First-principles data

Q: What does PET-MAD-S 1.6+D3(BJ) (machine-learned potential) give for PtK₂Se₂ (space group Immm) (+0.75% shear, axes [100] and [010])?
A: The energy relative to the unstrained cell is 0.105 meV/atom and the shear stress is 0.173 GPa.

Q: What does DFT-r2SCAN give for cadmium tin diarsenide (CdSnAs₂) (space group P4̄m2) ((001) biaxial strain, ε = +1.2%)?
A: The energy relative to the unstrained cell is 1.677 meV/atom and the mean in-plane stress, positive in tension is 0.824 GPa.